First-principles data

| Compound | Space group | Functional | Resistivity times mean free path along worst axis [×10⁻¹⁶ Ω m²] |
|---|---|---|---|
| ZnBi | P63/mmc | r2SCAN+rVV10 | 12.3 |
| rhombohedral Cs2Cu2IrO6 (cesium copper iridium oxide) | R-3m | r2SCAN+U | 358 |